DFT results

amorphous form of InGaZnO₄, In atom (neighbours O at 2.15, 2.16, 2.25, 2.34 and 2.42 Å; H at 1.79 Å; nearest metal Zn at 3.06 Å; 1.79 Å from the defect) at an O vacancy holding one H (charge -1; as H on metal; the missing O was bonded to 1 In, 1 Ga and 1 Zn; nearest metals In at 1.8 Å, Zn at 1.9 Å, Ga at 2.1 Å, In at 2.7 Å and In at 3.5 Å) by DFT (r2SCAN) (remark: such values missed their lab check, which had only other elements; a learned potential made the glass; it may ionize in a larger cell; metals trap two of the electrons, and in HSE06 such forms are almost never as stable as charge +1) -> quadrupole coupling C_Q of ¹¹⁵In -223 MHz, field-gradient asymmetry η 0.53